DFT results

Formula & System & Theory & Bader charge of the Pt atom in charge state 0 [e] & Bader charge of the Pt atom in charge state -1 [e] & Bader charge of the Pt atom in charge state -2 [e] & Bader charge of the Pt atom in charge state -4 [e] \\
\hline
zircon-type hafnium silicate & point defect Pt$_\text{Hf}$ & r2SCAN & 1.74 & 1.47 & 1.07 & -0.21 \\